Computed values

amorphous In-Ga-Zn oxide (In:Ga:Zn = 2:2:1), In atom (with a share of the trapped electrons; neighbours O at 2.08, 2.28, 2.32 and 2.46 Å; nearest metal Zn at 2.61 Å; 3.8 Å from the defect) at interstitial H (charge -1; as a hydroxyl; nearest metals Zn at 2.4 Å, In at 2.7 Å, In at 2.8 Å, Ga at 2.9 Å and In at 3.1 Å); r2SCAN (remark: such values missed their lab check, which had only other elements; a learned potential made the glass; metals trap two of the electrons, and in HSE06 such forms are almost never as stable as charge +1); ¹¹⁵In C_Q: -332 MHz; quadrupole asymmetry parameter η: 0.54